Simulation summary

With SevenNet-l3i5 (machine-learned potential), we obtain for monoclinic Rb₂AcLaSe₄ (P2/m, no. 10) a shear modulus (Hill average) of 15.40 GPa, a Young's modulus (Hill average) of 38.98 GPa, a Poisson's ratio (Hill average) of 0.266, a longitudinal speed of sound in a polycrystal of 3.132 km/s, a transverse speed of sound in a polycrystal of 1.770 km/s and an elastic Debye temperature of 177.5 K.
With EAM (force field), we obtain for tetragonal W₄Ag (I4/m, no. 87) a shear modulus (Hill average) of 120.5 GPa, a Young's modulus (Hill average) of 312.1 GPa, an elastic constant C11 of 403.8 GPa, an elastic constant C12 of 160.0 GPa, an elastic constant C13 of 185.7 GPa and an elastic constant C33 of 418.9 GPa.
Calculations on Ca2Ni3As (R-3m) with SevenNet-l3i5 (machine-learned potential) yield a shear modulus (Hill average) of 42.53 GPa, a Young's modulus (Hill average) of 112.0 GPa, an elastic constant C11 of 169.2 GPa, an elastic constant C12 of 67.99 GPa, an elastic constant C13 of 71.26 GPa and an elastic constant C33 of 157.9 GPa.
With PBEsol, we obtain for rhombohedral Sr₂AgSb (R3̄m, no. 166) a shear modulus (Hill average) of 25.04 GPa, a Young's modulus (Hill average) of 61.62 GPa, a Poisson's ratio (Hill average) of 0.230, a longitudinal speed of sound in a polycrystal of 3.568 km/s, a transverse speed of sound in a polycrystal of 2.112 km/s and an elastic Debye temperature of 224.3 K.
Calculations on triclinic Y₄Sc₂WO₁₂ (P1, no. 1) with HISS yield a shear modulus (Hill average) of 77.07 GPa, a Young's modulus (Hill average) of 200.0 GPa, a highest zone-centre vibration of the computed cell of 864.9 cm⁻¹, an energy of mixing from Sc6WO12 and Y6WO12 in the R-3 structure of 11.96 meV/atom, a Poisson's ratio (Hill average) of 0.297 and a longitudinal speed of sound in a polycrystal of 6.870 km/s.
Calculations on hexagonal Cr₂GaB (P6₃/mmc, no. 194) with PET-OMat-S (machine-learned potential) yield a shear modulus (Hill average) of 105.2 GPa, a Young's modulus (Hill average) of 257.5 GPa, an elastic constant C11 of 266.2 GPa, an elastic constant C12 of 69.31 GPa, an elastic constant C13 of 116.6 GPa and an elastic constant C33 of 270.8 GPa.
With PBEsol, we obtain for monoclinic ordered In₀.₆Ga₀.₄P₀.₄Sb₀.₆ (C2, no. 5) a shear modulus (Hill average) of 29.20 GPa, a Young's modulus (Hill average) of 74.43 GPa, a Poisson's ratio (Hill average) of 0.275, a Vickers hardness (empirical estimate) of 4.409 GPa, a longitudinal speed of sound in a polycrystal of 4.182 km/s and a transverse speed of sound in a polycrystal of 2.331 km/s.
Calculations on trigonal GaAl₂AsBi₂ (P3m1, no. 156) with PET-OMat-S (machine-learned potential) yield a shear modulus (Hill average) of 23.58 GPa, a Young's modulus (Hill average) of 59.67 GPa, an elastic constant C11 of 75.02 GPa, an elastic constant C12 of 30.00 GPa, an elastic constant C13 of 20.36 GPa and an elastic constant C33 of 89.73 GPa.
With PET-OMAD-S (machine-learned potential), we obtain for KLaSe2 (P-3m1) a shear modulus (Hill average) of 14.28 GPa, a Young's modulus (Hill average) of 36.81 GPa, an elastic constant C11 of 48.40 GPa, an elastic constant C12 of 23.38 GPa, an elastic constant C13 of 14.74 GPa and an elastic constant C33 of 59.24 GPa.
With PET-OMat-S (machine-learned potential), we obtain for Ga6AlN7 (I-4m2) a shear modulus (Hill average) of 108.6 GPa, a Young's modulus (Hill average) of 268.5 GPa, an elastic constant C11 of 341.4 GPa, an elastic constant C12 of 41.46 GPa, an elastic constant C13 of 125.5 GPa and an elastic constant C33 of 257.5 GPa.
With rVV10, we obtain for rhombohedral AlGaSSe₂ (R3m, no. 160) a shear modulus (Hill average) of 20.17 GPa, a Young's modulus (Hill average) of 51.76 GPa, an elastic constant C11 of 104.2 GPa, an elastic constant C12 of 35.41 GPa and an elastic constant C13 of 12.65 GPa.
Calculations on rhombohedral CsKLiBi (R3m, no. 160) with PBEsol yield a shear modulus (Hill average) of 4.85 GPa, a Young's modulus (Hill average) of 11.97 GPa, an elastic constant C11 of 24.97 GPa, an elastic constant C12 of 6.32 GPa, an elastic constant C13 of 4.29 GPa and an elastic constant C33 of 5.73 GPa.